{"formula": "compacted amorphous SiO2", "case": "one Kr atom", "xc": "r2SCAN on r2SCAN+rVV10 geometries", "remark": "not checked against measurements; the glass is a bond-switching model", "ΔE_sol (free gas → lowest-energy site, negative if exothermic, median over 5 cells) [eV]": 0.56}